Compound  System  Theory  Remark  Reaction energy without zero-point or thermal corrections [eV]  Reaction free energy at 200 °C with each gas at 1 bar [eV]  Reaction free energy at 300 °C with each gas at 1 bar [eV]  Reaction free energy at 400 °C with each gas at 1 bar [eV]
the reaction WOCl4(g) + CH3OH(g) → W(s) + CO(g) + 1/2 O2(g) + 4 HCl(g)  -  rev-vdW-DF2  this method missed its lab check, putting depositions too far uphill  5.33  2.63  2.16  1.69
deposition of solid Mo from gaseous Mo(CH2CHCHCH2)3 and NH3 by Mo(CH2CHCHCH2)3 + 5 NH3 → Mo + 5 HCN + 7 CH4, with all other species gaseous  -  RPBE//rev-vdW-DF2  this method missed its lab check, putting depositions too far uphill  0.12  -5.10  -6.05  -6.98
reaction Ni(dmap)2(g) → Ni(s) + Hdmap(g) + CH3N(CH3)CH2C(CH3)O(g)  Hdmap: 1-dimethylamino-2-propanol, dmap: 1-dimethylamino-2-propoxide  optB88-vdW//rev-vdW-DF2  this method missed its lab check, putting depositions too far uphill  0.27  -0.99  -1.24  -1.48
reaction Ir(EtCp)(chd)(g) + 7 NH3(g) → Ir(s) + C6H6(g) + 7 HCN(g) + 25/2 H2(g)  chd: 1,3-cyclohexadiene  RPBE//rev-vdW-DF2  this method missed its lab check, putting depositions too far uphill  13.53  2.58  0.90  -0.81
reaction Zr(N(CH3)2)3Cp(g) + 3 SiH2I2(g) → ZrSi2(s) + CpH(g) + SiI4(g) + 3 CH3NCH2(g) + 3 H2(g) + 2 HI(g)  -  rev-vdW-DF2  this method missed its lab check, putting depositions too far uphill  5.07  0.81  0.05  -0.71